Calculated properties

Task: estimate the LDA result for Ag₄C₂S₃O₃ (Pm, No. 6) (remark: doubtful: it includes the strain energy of another functional's geometry).
Answer: E_mix (ref. Ag₂CO₃ and Ag₂CS₃, both P21/m) 3.403 meV atom⁻¹